Simulation summary

With HSE06@PBE, we obtain for WMo3O12 [Pm] (-1.5% biaxial strain in the (001) plane) a theoretical smallest direct gap of 3.580 eV.